r2SCAN predicts that Ta at the Σ7 (321)[-111] symmetric tilt grain boundary in fcc Ir (substituting for Ir 1.4 Å from the boundary plane, one solute atom per 0.83 nm²) (remark: this method missed its lab check) has a ΔE_seg (bulk Ir substitutional reference, negative = exothermic segregation) of 0.37 eV.